Simulation summary

PbZn5S6 (space group P3m1)
functional: HSE06+D3(BJ)
computed bandgap: 1.33 eV